Calculated properties

1. Na₂Pb₂Ge₂O₇ (space group P-3): r2SCAN Eg (r2SCAN, no SOC) 3.15 eV
2. C₁₆H₁₀Br₂O₃ (space group P-1): r2SCAN+rVV10 electron effective mass for density of states calculations 7.7 m_0, 300 K effective density of conduction-band states NC 5.4e+20 per cm³, energy separation between the two lowest conduction bands 0.05 eV, effective mass of holes 17 m_0, mh* (DOS) 11 m_0, valence-band effective DOS at 300 K 9.1e+20 per cm³
3. Sc₅P₄O (space group I4): r2SCAN σ_abs/V for a small spherical nanoparticle in water at λ = 400–700 nm 12 μm²/μm³, σ_abs/V for a small spherical nanoparticle in water at λ = 700–1350 nm 7.3 μm²/μm³
4. PdPtSb₆ (space group C2/m): r2SCAN+rVV10 Pd-4d N(EF) per eV per Pd atom 0.50, Pt-5d N(EF) per eV per Pt atom 0.45, Sb-5s N(EF) per eV per Sb atom 0.13, Sb-5p N(EF) per eV per Sb atom 0.46
5. C30H24CoN8O10 (space group P-1): r2SCAN+rVV10 elastic stiffness C45 -18.2 GPa, elastic stiffness C46 -17.2 GPa, elastic stiffness C56 18.0 GPa
6. TiPd6Au (space group P4/mmm): r2SCAN bare intraband plasma frequency ħω_p 4.53 eV, unscreened plasma energy (minimum over polarisation directions) 4.24 eV, position of the lowest plasmon resonance 8.28 eV, plasmonic quality factor −ε1/ε2 at 633 nm 0.23, total solar absorptance of an opaque surface 34 %, VLT (10 nm film) 12 %
7. AcPaHfS₆ (space group P-31c): r2SCAN+rVV10 distance between the nearest hafnium and sulfur atoms 2.54 angstrom, distance between the nearest protactinium and sulfur atoms 2.63 angstrom, distance between the nearest actinium and sulfur atoms 2.99 angstrom
8. HfFe₄Sb (space group F-43m): r2SCAN interband contribution to ε2 at 3 eV 18, interband contribution to ε2 at 5 eV 8.8
9. BaBePuN3 (space group P21/m): r2SCAN N(EF) 0.15 per eV per atom
10. Mg₇Ni₂In₂ (space group Immm): r2SCAN ⟨V_Bader⟩(Mg) 7.9 Å³, ⟨V_Bader⟩(Ni) 38.9 Å³, ⟨V_Bader⟩(In) 39.1 Å³
11. Ag₂Mg₂SeO₆ (space group C2/m): r2SCAN + SOC VB spin splitting 0.00 meV, α (VB spin splitting) 0.00 eV Å, spin splitting ΔCB 0.00 meV, spin-splitting coefficient αCB 0.00 eV Å
12. Zr3SiC2 (space group P63/mmc): r2SCAN mean Bader charge on zirconium atoms 1.80 e, mean Bader charge on silicon atoms -1.21 e, mean Bader charge on carbon atoms -2.09 e
13. Mn8Ru (space group I4/mmm): r2SCAN dNN(Mn–Mn) 2.64 angstrom, distance between the nearest manganese and ruthenium atoms 2.64 angstrom
14. LiInUBr₆ (space group P-31c): HSE06 theoretical Eg (direct) 2.26 eV
15. Nb4FeRu5 (space group C2/m): r2SCAN Nb 4d orbital occupancy per atom 4.1, centre of gravity of the occupied Nb 4d states with respect to the Fermi energy -3.14 eV, Fe 3d orbital occupancy per atom 6.7, centre of gravity of the occupied Fe 3d states with respect to the Fermi energy -2.29 eV, Ru 4d orbital occupancy per atom 7.3, centre of gravity of the occupied Ru 4d states with respect to the Fermi energy -2.98 eV
16. YCo₂Si₂ (space group I4/mmm): r2SCAN zz component of the Si electric-field-gradient tensor in its principal axis system 2.15 ×10²¹ V/m², EFG asymmetry (Si) 0.00